Task: estimate the PBEsol result for InNiGe(110) (F-43m) (6.3-Å-thick slab).
Answer: E_vac − EF 4.51 eV

Q: What does r2SCAN give for a 2D form of ordered GeSe0.75Te0.25 (P2_1/m) (2 monolayers)?
A: The electron affinity is 3.54 eV.

Task: estimate the PBEsol result for a fluorine-for-nitrogen substitution in Ba2RuZnN (P4/mmm) (1 in every 6 substituted).
Answer: substitution energy -1.93 eV

Task: estimate the TASK result for ScSH(11-20) (P-6m2) (3.5-Å-thick slab).
Answer: electron affinity 5.22 eV

Task: estimate the r2SCAN result for LaYAgCu(110) (P4mm) (10.0-Å-thick slab).
Answer: mean distance to the closest neighbouring atom 2.885 angstrom, extent of the slab's atomic coordinates along the surface normal 7.864 angstrom and minimum interatomic distance 2.781 angstrom

Task: estimate the HISS result for Y3Sc2AlN6 (C2/m).
Answer: calculated max. energy gap near EF 1.741 eV and calculated E_gap (HOMO-LUMO) 1.741 eV

Q: What does HSE06 give for Pt2Cu4Al (Cm)?
A: The cell volume per atom is 13.5 Å3/atom.

Q: What does r2SCAN give for a sulfur-for-arsenic substitution (site 4 of 4) in Al7P3As4 (P1) (1 in every 8 substituted)?
A: The a-axis lattice constant is 3.967 angstrom, the b lattice parameter is 6.795 angstrom, the cell length c is 11.72 angstrom, the average distance from the dopant site to its 4 nearest neighbors is 2.438 angstrom and the volumetric strain based on volume per atom is -1.374 %.

Q: What does HSE06 give for Au2Ag7Ga2(110) (C2/m) (9.3-Å-thick slab) (remark: doubtful: it includes the strain energy of another functional's geometry)?
A: The surface formation energy is 0.79 J/m².

Task: estimate the SOGGA result for Sr5Ca2(001) (C2/c) (10.6-Å-thick slab) (remark: doubtful).
Answer: near-Fermi-level density of states (DOS, window half-width ≈ 0.2 eV) 1.523 states/eV per atom

Q: What does r²SCAN+D3(BJ) give for a neutral Sn vacancy in CdZn3Sn2O8 (R-3m) (28-atom cell)?
A: The total spin magnetic moment of the cell is 4 μB and the largest atomic spin magnetic moment is 0.763 μB.

Q: What does HSE06 give for a neutral missing tin atom (site 2 of 6) in Sn6GeSi5 (Pm) (supercell of 24 atoms)?
A: The near-Fermi-level density of states (DOS, window half-width ≈ 0.4 eV) is 0.164 states/eV per atom.

Q: What does HSE06 give for Os substituting for Fe in FeSi (Pm-3m) (12.5% Os)?
A: The near-Fermi-level density of states (DOS, window half-width ≈ 0.4 eV) is 0.072 states/eV per atom.

Q: What does MACE-MPA-0+D3(BJ) (machine-learned potential) give for HfZrTiPtS8 (P2/m)?
A: The modulus of rigidity (Hill average) is 23.63 GPa, the E_VRH is 58.64 GPa, the Γ-point frequency of the computational cell's topmost phonon branch is 335.5 cm⁻¹ and the VRH Poisson's ratio is 0.241.

Q: What does HSE06 give for Cs4RhO4(100) (I4/m) (4.3-Å-thick slab) (remark: not the ground state)?
A: The net magnetic moment μ is 0.33 μB/atom.

Q: What does r2SCAN give for Sc3Pd2Al3Si (P31m)?
A: The near-Fermi-level density of states (DOS, window half-width ≈ 0.4 eV) is 0.444 states/eV per atom.

Q: What does BLYP give for Hf2NiGe2(010) (C2/m) (7.8-Å-thick slab) (remark: doubtful: it includes the strain energy of another functional's geometry)?
A: The surface formation energy is 1.41 J/m².

Q: What does rVV10 give for a sheet of HfZr2S3Se3 (R3) (1 layer)?
A: The hole effective mass mh* harmonically averaged over directions is 0.213 mₑ.

Task: estimate the optB88-vdW result for a thallium-for-aluminum substitution in Sr3Al2Ge4 (C2/m) (1 in every 6 substituted).
Answer: calculated E_gap (HOMO-LUMO) 0.000 eV

Task: estimate the PBEsol result for Fe4CoPdNi2 (I4mm).
Answer: polycrystalline shear wave velocity 3.124 km/s and θD^el 462.2 K

Task: estimate the HSE06 result for the (11-20) surface of Ta4C2SbAs (P-6m2) (5.0 Å film) (remark: doubtful: it includes the strain energy of another functional's geometry).
Answer: surface formation energy 2.19 J/m²

Q: What does SevenNet-0 (machine-learned potential) give for Ba3Nb2SnO9 (P-3m1)?
A: The cell volume per atom is 14.6 Å3/atom.

Q: What does SevenNet-l3i5 (machine-learned potential) give for WRuO4(100) (Cmmm) (10.2-Å-thick slab)?
A: The surface formation energy is 1.25 J/m².

Task: estimate the DD-r²SCANH result for a neutral As vacancy in KCaAs (P4/nmm) (24-atom cell) (remark: doubtful).
Answer: calculated max. energy gap near EF 0.865 eV